Simulation summary

Task: estimate the r2SCAN result for the V-W compound VW [No. 11].
Answer: spectral extent of optical hyperbolicity 0.00 eV and mean imaginary part of the interband dielectric function from 800 to 2500 nm 34